DFT results

formula; space group; case; theory; result
Cd2CsKPo2S; Cm, no. 8; +1.2% (001) biaxial strain; HSE06; "computed smallest direct gap 1.668 eV; energy relative to the unstrained cell 1.038 meV/atom; mean in-plane stress, positive in tension 0.359 GPa"
Ag4CsKRb2Te4; I4mm, no. 107; -; GW (G0W0@PBEsol); computed smallest direct gap 1.504 eV